Simulation summary

HSE06 hybrid DFT predicts that ordered Hf0.5Ti0.5In0.5Al0.5 in P4mm has a computed band gap E_g of 0.0 eV.